Relaxed structures from a DFT study of these cases:
- C on O's site with added F near the interface of amorphous HfO2 on amorphous InGaZnO4
- C on O's site near the interface of amorphous HfO2 on amorphous InGaZnO4

They can include metastable forms and reference structures, such as a clean host or a free molecule. Learned potentials proposed many of the starting structures, and made any amorphous part.

A periodic cell (CGa20Hf40In20O159Zn20, charge +4), relaxed in HSE06:
260
Lattice="11 0 0 0 11 0 0 0 26.3517" pbc="T T T"
O 7.955 1.139 0.068
O 6.069 8.518 0.093
In 1.706 9.417 0.259
O 4.343 5.814 0.443
O 5.227 0.17 0.55
Ga 0.8 4.391 0.739
O 3.428 8.385 0.678
O 10.377 5.682 0.883
Zn 5.198 2.093 1.017
In 9.637 2.116 0.957
O 0.205 8.034 1.147
Zn 6.977 7.54 1.521
O 7.703 9.854 1.523
O 7.206 5.503 1.567
In 4.859 9.629 1.847
In 9.717 9.54 1.901
O 0.745 10.355 1.912
In 1.906 1.094 1.958
O 0.706 2.852 1.985
O 1.814 5.413 2.004
Zn 7.239 0.637 2.092
In 3.576 6.717 2.144
Ga 8.983 5.569 2.225
O 3.643 2.225 2.255
O 8.757 7.498 2.329
O 6.539 2.475 2.434
Ga 0.636 6.828 2.5
O 9.249 3.746 2.613
Zn 6.107 4.318 2.611
O 5.344 7.783 2.723
O 9.181 0.993 2.776
Zn 2.961 3.893 2.848
O 3.243 10.51 2.861
O 1.996 7.865 3.159
O 4.549 5.017 3.44
O 5.91 10.86 3.511
Ga 1.692 9.667 3.6
Zn 4.302 1.007 3.721
Zn 8.141 2.548 3.729
O 10.463 5.983 3.668
In 0.103 3.89 3.799
O 10.271 9.304 3.963
O 1.244 0.609 4.149
O 7.677 5.878 4.376
In 9.06 7.616 4.509
In 10.194 0.396 4.609
O 2.018 4.001 4.551
In 5.777 6.983 4.576
Ga 6.822 10.255 4.962
O 3.722 6.84 5.088
O 7.171 8.49 5.078
O 10.262 2.613 5.183
O 7.013 3.012 5.232
O 8.274 0.317 5.476
O 3.827 1.716 5.457
In 3.636 4.794 5.527
O 2.108 9.45 5.474
Ga 7.33 4.719 5.75
In 2.075 0.648 6.095
Zn 5.55 2.058 6.079
O 5.688 5.451 6.214
Ga 3.028 8.041 6.228
O 9.838 7.592 6.495
O 10.968 10.736 6.516
O 6.048 10.994 6.525
Zn 0.411 8.809 6.618
Ga 10.652 3.034 6.918
O 4.697 8.489 6.971
Ga 7.821 0.891 7.175
O 8.501 4.798 7.169
O 0.167 4.744 7.301
Ga 9.861 6.046 7.432
O 1.743 7.434 7.392
O 3.309 4.474 7.539
Zn 5.553 6.844 7.574
Ga 4.847 10.163 7.632
O 1.041 1.933 7.659
O 6.559 2.147 7.849
O 9.237 2.088 7.764
O 3.141 10.833 7.766
Zn 1.778 5.598 8.053
In 10.563 0.437 8.408
O 7.301 6.937 8.441
O 8.364 10.709 8.606
In 7.778 3.596 8.735
In 7.906 8.737 8.904
O 0.717 9.635 8.867
Zn 2.067 2.262 9.248
Ga 4.224 4.533 9.169
O 4.57 6.45 9.206
O 10.34 6.574 9.209
Zn 5.396 1.566 9.28
Ga 2.459 10.092 9.33
O 5.474 10.631 9.315
O 3.934 2.707 9.645
O 6.108 4.425 9.656
Ga 0.088 8.212 9.839
O 2.486 5.388 10.033
O 3.63 8.85 10.014
O 9.195 3.801 10.18
O 10.273 0.98 10.391
In 6.354 6.41 10.402
O 9.433 8.877 10.351
O 2.349 0.518 10.452
Ga 3.245 7.069 10.501
Ga 9.713 5.509 10.592
O 6.684 8.559 10.679
Ga 5.14 9.558 10.823
In 8.527 0.049 10.859
O 6.687 1.445 10.891
O 1.464 7.796 10.94
O 1.467 2.966 10.965
O 8.235 6.24 11.393
In 10.483 2.827 11.559
Ga 1.853 4.694 11.724
Zn 0.97 0.255 11.83
In 3.578 2.022 11.764
O 10.904 4.947 11.845
C 5.908 1.544 11.92
O 4.676 6.751 11.879
O 3.53 4.023 12.254
In 8.816 8.2 12.308
O 0.178 9.686 12.537
O 4.845 9.82 12.605
O 8.297 10.178 12.638
Ga 1.09 8.063 12.79
O 6.448 1.397 13.033
O 10.644 1.421 13.023
Ga 4.53 5.286 13.035
O 1.911 6.19 12.98
O 2.44 1.005 13.208
Zn 7.793 5.355 13.174
O 10.427 7.28 13.295
O 6.144 4.491 13.444
Zn 5.781 8.36 13.466
O 7.443 7.41 13.668
O 1.056 3.712 13.811
Zn 3.334 10.299 13.82
Zn 9.884 10.711 13.752
O 9.287 4.585 14.068
Hf 0.169 5.509 14.067
O 2.331 8.558 14.111
Hf 1.051 1.915 14.558
O 4.25 5.559 14.874
Hf 6.719 1.186 15.022
O 8.435 0.199 15.209
O 4.97 8.278 15.239
Hf 3.181 7.242 15.341
O 4.958 2.309 15.422
Zn 8.335 7.04 15.354
O 0.262 10.977 15.361
Hf 5.748 4.224 15.542
O 7.465 2.914 15.634
O 1.539 6.015 15.639
O 10.322 2.448 15.707
O 2.994 10.766 15.666
O 9.986 6.066 15.943
O 7.219 5.546 16.039
O 5.654 10.856 16.032
Hf 9.088 4.11 16.135
O 2.244 2.317 16.195
Hf 9.741 0.731 16.641
O 7.799 8.316 16.692
Hf 4.04 1.11 16.833
Hf 1.472 9.947 16.775
Hf 5.968 8.994 16.86
O 2.638 8.157 17.09
O 10.919 8.354 17.071
Hf 0.516 6.415 17.337
O 5.377 4.346 17.506
O 10.915 4.281 17.463
Hf 1.779 3.422 17.797
O 5.249 7.38 17.867
O 0.096 10.883 17.928
O 8.36 4.482 17.997
O 8.587 10.482 18.054
O 2.78 10.8 18.143
O 5.676 1.431 18.162
O 9.346 1.939 18.228
Hf 6.758 5.918 18.212
Hf 9.251 8.612 18.217
O 3.419 2.434 18.489
O 2.051 5.368 18.484
O 5.375 9.817 18.688
O 0.936 2.275 19.092
Hf 3.695 8.552 19.109
Hf 9.864 3.675 19.235
O 10.558 6.37 19.192
O 8.096 7.21 19.151
Hf 5.229 3.245 19.263
Hf 9.84 0.422 19.632
O 1.737 7.959 19.675
O 5.917 5.222 19.837
Hf 6.207 0.357 19.883
Hf 2.549 0.948 19.906
O 10.089 9.187 19.932
O 6.846 2.491 20.252
Hf 1.351 5.966 20.353
O 4.54 1.34 20.547
O 8.673 4.743 20.472
O 3.074 9.992 20.586
O 8.114 0.014 20.655
O 0.668 0.22 20.685
O 9.729 2.182 20.733
O 0.336 4.268 20.738
O 4.332 7.584 20.658
O 4.163 3.884 20.878
Hf 9.24 6.618 20.917
Hf 0.832 9.202 21.108
O 2.278 2.159 21.558
O 5.992 10.038 21.579
Hf 4.669 5.746 21.671
O 0.143 7.132 21.691
Hf 7.544 3.647 21.762
O 7.969 7.868 21.827
Hf 0.366 2.432 21.912
O 2.523 6.01 21.962
O 6.52 5.291 22.349
Hf 7.952 9.811 22.348
Hf 4.14 2.442 22.45
Hf 4.202 9.323 22.362
O 10.129 9.636 22.55
O 2.126 8.745 22.623
O 8.95 5.656 22.807
O 4 0.312 22.93
O 6.208 2.517 22.942
O 5.084 7.497 23.122
O 8.83 2.931 23.16
O 4.15 4.388 23.282
O 0.564 0.956 23.463
Hf 1.55 7.013 23.467
O 0.463 3.538 23.567
Hf 7.264 6.816 23.579
O 8.543 0.196 23.957
O 7.309 8.854 24.081
Hf 9.706 4.494 24.327
O 3.286 2.215 24.403
Hf 10.427 10.491 24.368
Hf 7.442 2 24.521
O 3.988 9.363 24.543
O 6.145 0.403 24.641
O 0.099 6.103 24.578
O 2.948 6.434 24.713
O 5.91 5.993 24.912
O 0.64 8.709 24.895
Hf 4.152 0.328 24.951
Hf 1.204 2.136 25.03
O 8.536 6.439 25.205
Hf 3.942 4.435 25.25
Hf 4.584 7.512 25.332
O 8.182 3.695 25.436
Hf 7.316 10.092 25.792
O 10.847 0.82 25.945
O 5.492 3.235 25.86
O 10.679 3.368 25.938
Hf 10.179 7.353 25.853
O 9.326 9.316 25.873
O 2.198 3.777 26.05
O 2.405 0.453 26.176
Zn 6.826 4.837 26.154

A periodic cell (CGa20Hf40In20O159Zn20, charge +4), relaxed in HSE06:
260
Lattice="11 0 0 0 11 0 0 0 26.3517" pbc="T T T"
O 7.881 1.084 0.068
O 6.058 8.464 0.086
In 1.716 9.362 0.242
O 4.375 5.743 0.432
O 5.205 0.114 0.486
O 3.435 8.325 0.649
Ga 0.849 4.379 0.717
In 9.542 2.184 0.887
O 10.384 5.641 0.859
Zn 5.244 2.041 0.984
O 0.218 8.002 1.123
Zn 6.997 7.531 1.532
O 7.673 9.807 1.52
O 7.211 5.482 1.589
In 4.867 9.592 1.818
In 1.898 1.074 1.922
In 9.719 9.565 1.862
O 0.759 10.324 1.873
O 0.773 2.87 1.975
O 1.841 5.411 1.974
Zn 7.268 0.604 2.095
In 3.603 6.67 2.138
O 3.667 2.188 2.189
Ga 9.002 5.536 2.21
O 8.794 7.476 2.276
O 6.57 2.444 2.411
Ga 0.654 6.811 2.479
O 9.246 3.703 2.6
Zn 6.14 4.281 2.649
O 9.23 0.949 2.673
O 5.352 7.753 2.711
Zn 2.962 3.837 2.819
O 3.25 10.482 2.805
O 2.009 7.849 3.133
O 4.549 4.964 3.424
O 5.892 10.837 3.447
O 10.474 5.948 3.624
Ga 1.713 9.649 3.562
Zn 4.295 0.983 3.677
Zn 8.16 2.49 3.761
In 0.124 3.873 3.764
O 10.282 9.297 3.921
O 1.282 0.593 4.097
O 7.685 5.886 4.362
In 10.228 0.388 4.534
O 2.033 3.982 4.528
In 9.077 7.604 4.456
In 5.79 7.017 4.584
Ga 6.839 10.267 4.887
O 3.718 6.833 5.032
O 7.208 8.513 5.009
O 10.293 2.587 5.137
O 6.976 3.056 5.21
O 8.241 0.453 5.28
O 3.837 1.681 5.418
O 2.136 9.432 5.441
In 3.66 4.792 5.477
Ga 7.328 4.748 5.751
In 2.101 0.623 6.067
Zn 5.541 2.057 6.071
O 5.697 5.506 6.204
Ga 3.038 8.016 6.202
O 9.931 7.522 6.38
O 0.031 10.723 6.424
Zn 0.419 8.784 6.517
O 6.063 10.984 6.452
Ga 10.72 3.006 6.87
O 4.713 8.481 6.904
Ga 7.849 0.893 7.053
O 0.173 4.728 7.248
O 8.432 4.879 7.215
Ga 9.866 6.035 7.388
O 1.767 7.43 7.397
O 3.328 4.439 7.48
O 1.085 1.905 7.634
Zn 5.621 6.89 7.567
Ga 4.892 10.142 7.581
O 9.246 2.126 7.66
O 6.566 2.088 7.826
O 3.198 10.816 7.77
Zn 1.796 5.562 7.992
O 8.522 10.622 8.224
In 10.514 0.402 8.289
O 7.253 7.2 8.536
In 7.813 3.516 8.709
O 0.71 9.639 8.893
Ga 4.264 4.484 9.091
In 7.673 9.06 9.126
O 4.562 6.425 9.159
O 10.32 6.52 9.173
Zn 5.467 1.492 9.309
Zn 2.103 2.202 9.256
Ga 2.465 10.068 9.308
O 5.672 10.467 9.277
O 3.984 2.676 9.618
O 6.141 4.432 9.566
Ga 0.08 8.142 9.751
O 2.502 5.317 9.98
O 3.641 8.838 10.02
O 10.425 1.062 10.227
O 9.217 3.75 10.155
In 6.351 6.399 10.34
O 2.562 0.494 10.449
Ga 3.249 7.026 10.418
O 9.424 8.789 10.388
Ga 9.694 5.461 10.555
O 1.455 7.649 10.838
O 6.592 1.548 10.949
O 6.656 8.509 10.942
Ga 5.115 9.556 10.884
O 1.497 2.907 10.993
O 8.184 6.106 11.389
In 9.684 10.666 11.404
In 10.495 2.776 11.529
Ga 1.825 4.693 11.657
In 3.654 2.074 11.8
O 10.889 4.91 11.823
Zn 1.361 0.272 11.94
O 4.64 6.731 11.87
C 5.866 1.564 11.97
O 0.38 9.705 12.233
O 3.449 4.037 12.301
In 8.611 8.012 12.314
O 4.769 9.806 12.649
Ga 1.082 7.995 12.669
O 8.469 9.995 12.854
O 10.552 1.258 12.962
Ga 4.47 5.291 13.042
O 1.854 6.153 12.987
O 6.422 1.352 13.092
Zn 7.689 5.227 13.166
O 10.397 7.305 13.218
O 2.469 1.079 13.314
Zn 5.632 8.225 13.41
O 6.033 4.42 13.479
O 7.289 7.257 13.704
O 0.887 3.655 13.861
Zn 3.34 10.264 13.915
Hf 0.083 5.508 14.044
O 2.239 8.548 14.041
O 9.213 4.572 14.065
Zn 9.65 10.708 14.143
Hf 0.934 1.88 14.593
O 4.159 5.577 14.875
Hf 6.529 1.237 15.071
O 4.837 8.264 15.211
Hf 3.041 7.232 15.298
O 8.205 0.215 15.435
Zn 8.216 7.056 15.401
O 0.068 10.955 15.447
O 4.805 2.339 15.481
Hf 5.633 4.255 15.584
O 1.419 6.007 15.633
O 10.162 2.408 15.717
O 7.342 2.954 15.668
O 2.778 10.734 15.692
O 9.884 6.072 15.927
O 5.423 10.836 15.963
Hf 8.992 4.13 16.136
O 7.111 5.571 16.086
O 2.1 2.284 16.218
O 7.731 8.455 16.639
Hf 9.543 0.81 16.782
Hf 3.892 1.069 16.847
Hf 5.845 8.995 16.813
Hf 1.303 9.896 16.836
O 2.516 8.148 17.062
O 10.787 8.311 17.122
O 10.845 4.25 17.423
Hf 0.406 6.385 17.352
O 5.282 4.353 17.542
Hf 1.695 3.391 17.835
O 5.193 7.376 17.856
O 8.306 4.516 18.012
O 10.764 10.725 17.991
O 5.6 1.409 18.099
O 2.548 10.814 18.149
Hf 6.697 5.915 18.247
Hf 9.117 8.758 18.237
O 9.259 2.001 18.341
O 8.262 10.589 18.309
O 3.337 2.389 18.498
O 1.992 5.341 18.469
O 5.209 9.827 18.618
O 0.839 2.221 19.103
O 8.068 7.24 19.083
Hf 3.619 8.496 19.099
O 10.512 6.172 19.233
Hf 5.169 3.199 19.251
Hf 9.831 3.788 19.278
O 1.642 7.93 19.645
Hf 6.216 0.313 19.816
Hf 9.729 0.495 19.76
Hf 2.505 0.902 19.938
O 5.861 5.199 19.859
O 9.963 9.052 20.016
O 6.81 2.446 20.189
Hf 1.344 5.94 20.364
O 4.52 1.28 20.501
O 8.606 4.79 20.507
O 4.263 7.528 20.633
O 3.014 9.946 20.558
O 0.576 0.187 20.7
O 8.075 0.108 20.827
O 9.639 2.279 20.821
O 0.364 4.23 20.757
O 4.12 3.829 20.87
Hf 9.218 6.672 20.924
Hf 0.751 9.16 21.129
O 5.954 9.968 21.494
O 2.251 2.112 21.561
Hf 7.536 3.551 21.735
Hf 4.667 5.69 21.678
O 0.134 7.099 21.696
O 7.887 7.854 21.815
Hf 0.353 2.441 21.931
O 2.511 5.968 21.976
O 6.53 5.208 22.349
Hf 4.176 9.263 22.324
Hf 4.131 2.382 22.431
Hf 7.889 9.793 22.398
O 2.094 8.706 22.601
O 10.075 9.598 22.575
O 8.985 5.709 22.826
O 3.97 0.245 22.887
O 6.177 2.45 22.892
O 5.078 7.43 23.084
O 8.723 2.971 23.262
O 4.149 4.334 23.266
O 0.532 0.94 23.462
Hf 1.545 6.977 23.483
O 0.433 3.532 23.565
Hf 7.263 6.758 23.556
O 8.504 0.162 23.996
O 7.277 8.793 24.101
O 3.29 2.157 24.375
Hf 9.684 4.489 24.377
Hf 10.388 10.483 24.389
O 3.975 9.293 24.504
O 6.114 0.351 24.583
Hf 7.329 2.022 24.587
O 0.095 6.084 24.595
O 2.955 6.38 24.71
Hf 4.123 0.264 24.915
O 5.904 5.918 24.887
O 0.618 8.683 24.887
Hf 1.199 2.1 25.03
Hf 3.988 4.382 25.235
O 8.518 6.35 25.227
Hf 4.59 7.462 25.318
O 8.257 3.612 25.619
O 5.578 3.127 25.755
Hf 7.28 10.068 25.79
O 10.802 0.828 25.944
O 10.732 3.362 25.925
Hf 10.159 7.329 25.865
O 9.304 9.289 25.885
O 2.243 3.736 26.027
O 2.373 0.411 26.128
Zn 6.884 4.856 26.162

A periodic cell (CGa20Hf40In20O159Zn20, charge +3, net moment 1 μB), relaxed in HSE06:
260
Lattice="11 0 0 0 11 0 0 0 26.3517" pbc="T T T"
O 7.908 1.107 0.072
O 6.086 8.476 0.09
In 1.746 9.372 0.245
O 4.403 5.76 0.438
O 5.229 0.129 0.487
Ga 0.876 4.394 0.717
O 3.465 8.335 0.656
In 9.572 2.2 0.896
O 10.412 5.658 0.877
Zn 5.269 2.056 0.992
O 0.246 8.019 1.125
Zn 7.035 7.558 1.541
O 7.693 9.827 1.525
O 7.243 5.5 1.603
In 4.885 9.611 1.822
In 1.919 1.09 1.921
In 9.745 9.597 1.865
O 0.785 10.343 1.868
O 0.799 2.893 1.984
O 1.876 5.428 1.967
Zn 7.298 0.626 2.094
O 3.689 2.198 2.192
Ga 9.03 5.559 2.233
In 3.64 6.683 2.158
O 8.831 7.503 2.287
O 6.605 2.461 2.414
Ga 0.684 6.82 2.472
O 9.267 3.718 2.623
O 9.268 0.952 2.67
Zn 6.174 4.296 2.668
O 5.391 7.777 2.715
Zn 2.98 3.846 2.824
O 3.263 10.494 2.812
O 2.028 7.868 3.133
O 4.568 4.963 3.418
O 5.909 10.862 3.447
O 10.507 5.968 3.632
Ga 1.71 9.666 3.567
Zn 4.301 0.991 3.689
Zn 8.181 2.499 3.792
In 0.148 3.889 3.781
O 10.335 9.334 3.92
O 1.296 0.63 4.099
O 7.729 5.942 4.371
O 2.058 4.027 4.534
In 9.142 7.639 4.471
In 10.254 0.413 4.563
In 5.848 7.101 4.607
Ga 6.87 10.324 4.889
O 3.767 6.883 4.98
O 7.279 8.58 5
O 10.302 2.623 5.164
O 6.967 3.127 5.204
O 8.249 0.552 5.257
O 3.852 1.7 5.423
O 2.151 9.47 5.44
In 3.7 4.849 5.463
Ga 7.355 4.808 5.758
In 2.107 0.649 6.075
Zn 5.553 2.1 6.076
O 5.736 5.59 6.208
Ga 3.081 8.055 6.161
O 9.984 7.554 6.393
O 6.095 0.032 6.453
O 0.041 10.772 6.465
Zn 0.464 8.829 6.613
Ga 10.728 3.026 6.904
O 4.766 8.528 6.852
Ga 7.876 0.931 7.06
O 8.455 4.932 7.225
O 0.184 4.751 7.287
Ga 9.899 6.083 7.423
O 1.838 7.436 7.352
O 3.37 4.459 7.457
O 1.089 1.924 7.644
Zn 5.674 6.963 7.59
Ga 4.936 10.171 7.585
O 9.266 2.148 7.716
O 3.232 10.836 7.747
O 6.585 2.128 7.829
Zn 1.83 5.588 7.969
O 8.557 10.612 8.149
In 10.52 0.404 8.389
O 7.273 7.292 8.591
In 7.817 3.572 8.709
O 0.742 9.611 8.838
Ga 4.29 4.526 9.082
O 4.581 6.46 9.137
Zn 2.136 2.24 9.216
O 10.335 6.588 9.204
In 7.749 9.134 9.237
Zn 5.455 1.54 9.298
Ga 2.486 10.079 9.271
O 5.674 10.536 9.294
O 3.987 2.72 9.612
O 6.16 4.488 9.566
O 2.509 5.359 9.945
Ga 0.052 8.229 9.853
O 3.679 8.861 9.964
O 9.233 3.779 10.149
O 2.513 0.511 10.403
O 10.492 0.926 10.393
In 6.357 6.46 10.371
Ga 3.263 7.06 10.393
O 9.463 8.903 10.497
Ga 9.697 5.501 10.559
O 1.496 2.946 10.943
O 1.495 7.733 10.853
Ga 5.1 9.595 10.891
O 6.507 1.696 10.989
O 6.651 8.578 11.003
O 8.205 6.169 11.393
In 8.782 0.252 11.504
In 10.516 2.824 11.534
Ga 1.843 4.719 11.614
Zn 1.03 0.304 11.675
In 3.539 2.043 11.799
O 10.898 4.939 11.815
O 4.627 6.735 11.832
C 5.781 1.609 12.015
O 3.458 4.035 12.27
In 8.708 8.097 12.329
O 0.576 9.695 12.536
Ga 1.204 7.952 12.718
O 4.715 9.839 12.65
O 1.879 6.121 12.938
O 10.45 1.34 12.988
Ga 4.442 5.314 13.03
O 6.378 1.317 13.097
O 8.58 9.993 13.111
O 2.306 1.05 13.218
Zn 7.689 5.298 13.164
O 10.463 7.326 13.257
Zn 5.696 8.345 13.445
O 6.032 4.47 13.463
O 7.333 7.312 13.682
Zn 3.148 10.29 13.816
Zn 10.304 10.303 13.842
O 0.908 3.676 13.856
O 9.222 4.602 14.044
Hf 0.11 5.526 14.045
O 2.396 8.443 14.104
Hf 0.89 1.891 14.545
O 4.16 5.564 14.88
Hf 6.499 1.214 15.106
O 4.971 8.247 15.262
Zn 8.219 7.081 15.388
Hf 3.174 7.251 15.441
O 4.777 2.35 15.488
O 0.06 10.947 15.483
O 8.041 0.158 15.63
O 7.33 2.959 15.625
Hf 5.639 4.252 15.562
O 1.456 6.074 15.628
O 10.125 2.411 15.672
O 2.717 10.733 15.676
O 9.891 6.07 15.916
O 5.335 10.832 15.973
Hf 8.975 4.135 16.099
O 7.122 5.574 16.064
O 2.062 2.278 16.204
Hf 9.513 0.804 16.685
O 7.78 8.436 16.679
Hf 3.849 1.067 16.825
Hf 5.913 9.054 16.855
Hf 1.293 9.892 16.875
O 2.583 8.209 17.145
O 10.82 8.289 17.141
Hf 0.393 6.354 17.329
O 10.842 4.232 17.389
O 5.295 4.363 17.528
Hf 1.681 3.367 17.829
O 5.215 7.405 17.851
O 8.309 4.522 17.993
O 10.628 10.642 17.997
O 5.599 1.414 18.087
Hf 6.71 5.926 18.232
O 2.503 10.847 18.157
O 9.253 1.996 18.294
Hf 9.133 8.786 18.259
O 1.998 5.324 18.445
O 3.331 2.392 18.496
O 8.142 10.546 18.48
O 5.205 9.846 18.647
O 0.817 2.188 19.093
O 8.085 7.229 19.077
Hf 3.644 8.51 19.113
Hf 5.178 3.193 19.23
O 10.537 6.121 19.229
Hf 9.828 3.82 19.254
Hf 9.709 0.568 19.732
O 1.669 7.924 19.675
Hf 6.277 0.314 19.805
O 5.868 5.207 19.845
Hf 2.52 0.904 19.952
O 9.967 8.849 20.076
O 6.831 2.456 20.172
Hf 1.371 5.93 20.353
O 4.536 1.289 20.494
O 8.622 4.821 20.5
O 4.298 7.538 20.648
O 3.03 9.957 20.565
O 0.546 0.158 20.67
O 0.402 4.213 20.743
O 9.633 2.337 20.802
O 8.127 0.171 20.909
O 4.137 3.829 20.863
Hf 9.245 6.724 20.9
Hf 0.751 9.144 21.141
O 5.989 9.978 21.487
O 2.251 2.105 21.57
Hf 7.573 3.556 21.718
Hf 4.697 5.688 21.667
O 0.172 7.062 21.718
O 7.89 7.862 21.825
Hf 0.353 2.464 21.928
O 2.545 5.958 21.967
O 6.558 5.209 22.344
Hf 4.206 9.265 22.32
Hf 4.158 2.385 22.418
Hf 7.916 9.802 22.409
O 2.119 8.701 22.603
O 10.098 9.583 22.598
O 9.008 5.722 22.829
O 4 0.25 22.883
O 6.207 2.459 22.885
O 5.108 7.439 23.091
O 8.76 2.975 23.253
O 4.181 4.334 23.264
O 0.541 0.954 23.461
Hf 1.575 6.966 23.469
O 0.459 3.55 23.561
Hf 7.288 6.763 23.553
O 8.531 0.169 24.014
O 7.304 8.802 24.114
O 3.309 2.161 24.366
Hf 9.704 4.512 24.369
Hf 10.416 10.491 24.398
O 4.002 9.303 24.505
O 6.139 0.365 24.584
Hf 7.358 2.035 24.58
O 0.128 6.093 24.61
O 2.99 6.382 24.706
Hf 4.148 0.275 24.911
O 5.929 5.923 24.889
O 0.643 8.699 24.895
Hf 1.223 2.114 25.024
Hf 4.017 4.397 25.232
O 8.546 6.365 25.233
Hf 4.619 7.471 25.323
O 8.274 3.634 25.603
O 5.6 3.138 25.76
Hf 7.305 10.083 25.793
O 10.832 0.845 25.949
O 10.754 3.379 25.927
Hf 10.188 7.344 25.871
O 9.331 9.305 25.899
O 2.269 3.745 26.024
O 2.4 0.423 26.125
Zn 6.91 4.874 26.175
